crystal & symmetry & method & result \\
\hline
LaCu2Zn3 & P6/mmm & r²SCAN & 11 component of the elastic stiffness tensor in Voigt notation 142 GPa; 12 component of the elastic stiffness tensor in Voigt notation 64.2 GPa; 13 component of the elastic stiffness tensor in Voigt notation 66.9 GPa; 33 component of the elastic stiffness tensor in Voigt notation 160 GPa; 44 component of the elastic stiffness tensor in Voigt notation 50.1 GPa \\
Nb2VSb & Ama2, no. 40 & r²SCAN & ωp 1.93 eV; root-mean-square Fermi velocity 2.56 ×10⁵ m/s; interconnect figure of merit ρλ 37.1 ×10⁻¹⁶ Ω m²; min. plasma freq. 1.89 eV; maximum Drude plasma frequency 2.00 eV; ρλ product along the best axis 36.4 ×10⁻¹⁶ Ω m² \\
YCuAu4Zn2 & R-3m, no. 166 & r²SCAN & ωp 6.00 eV; root-mean-square Fermi velocity 8.12 ×10⁵ m/s; interconnect figure of merit ρλ 11.8 ×10⁻¹⁶ Ω m²; min. plasma freq. 4.21 eV; maximum Drude plasma frequency 6.72 eV; ρλ product along the best axis 9.65 ×10⁻¹⁶ Ω m² \\
CsCr3S5 & C2/m & HSE & theoretical smallest direct band-gap energy Eg,dir 2.12 eV \\
Cs3NpF7 & Cm, no. 8 & r²SCAN & energy above the convex hull 0.0 meV atom⁻¹; cohesive energy 4.64 eV atom⁻¹; ρ_calc 4.75 g/cm3; spin-orbit-corrected formation energy per atom -3.500 eV atom⁻¹ \\
CaPt2Al & Pmmn, no. 59 & r²SCAN & imaginary part of the interband dielectric function at 0.5 eV 46; imaginary part of the interband dielectric function at 0.75 eV 25; imaginary part of the interband dielectric function at 1 eV 24; imaginary part of the interband dielectric function at 1.25 eV 24; imaginary part of the interband dielectric function at 1.5 eV 24; imaginary part of the interband dielectric function at 2 eV 13 \\
Ca2HfSnO6 & P21/c & r²SCAN & ∂Eg/∂p 41.3 meV/GPa; theoretical slope of Eg versus the natural logarithm of volume -6.99 eV; theoretical direct band gap deformation potential ∂Eg,dir/∂ln V -6.92 eV; bulk modulus (K) 169 GPa \\
LaZnGe & P-6m2, no. 187 & r²SCAN & daylight transmission at 10 nm thickness 35 %; hyperbolic window width 0.00 eV; mean interband ε″ (800–2500 nm) 9.3 \\
K2ZrTe3 & P21/c, no. 14 & HSE & theoretical band gap 0.72 eV \\
MgCo3Si7 & R-3c, no. 167 & r²SCAN & g(EF) 0.27 per eV per atom \\
Ti6SnBi & Pm-3, no. 200 & r²SCAN & shear elastic modulus 56.7 GPa; E 145 GPa; Poisson's ratio σ 0.28; ρ_calc 6.89 g/cm3; bulk modulus (K) 108 GPa; Ranganathan–Ostoja-Starzewski anisotropy index 0.20 \\
InNbTeO5(TeO3) & Pca21, no. 29 & r²SCAN & shear elastic modulus 41.1 GPa; E 105 GPa; Poisson's ratio σ 0.27; ρ_calc 6.10 g/cm3; bulk modulus (K) 74.7 GPa; Ranganathan–Ostoja-Starzewski anisotropy index 0.81 \\
AmCm3(PO4)4 & Cm, no. 8 & r²SCAN & shortest P–O distance 1.54 Å; shortest Am–O distance 2.40 Å; shortest Cm–O bond length 2.40 Å \\
CoPd4Au & Pmmm, no. 47 & r²SCAN & imaginary part of the interband dielectric function at 3 eV 11; imaginary part of the interband dielectric function at 5 eV 5.2 \\
Fe2Ti3W(PO4)6 & P1, no. 1 & r²SCAN+U & fully spin-polarised energy range at the top of the valence band 2.49 eV; width of the fully spin-polarized energy window above the CBM 0.13 eV \\
Sr2Ni5Si4 & C2/m & r²SCAN & reflectance (λ = 450 nm) 41 %; reflectance (λ = 550 nm) 49 %; reflectance (λ = 633 nm) 52 %; reflectance (λ = 650 nm) 53 % \\